Calculated properties

An O atom (bonded to 2 In and 2 Ga; to 1 In and 2 Ga without the defect; 3.25 Å from the defect) at an O vacancy holding two H (charge +2; as one H on metal and a hydroxyl; the missing O was bonded to 2 Ga and 1 Zn; nearest metals Ga at 1.8 Å, Ga at 1.9 Å, Zn at 2.5 Å, Zn at 3.9 Å and Ga at 3.9 Å) in InGaZnO4 with an amorphous structure was studied in DFT (r2SCAN) (remark: such values missed their lab check; a learned potential made the glass), where its nuclear quadrupole coupling constant C_Q of ¹⁷O equals -2.99 MHz and its quadrupole asymmetry parameter η equals 0.62.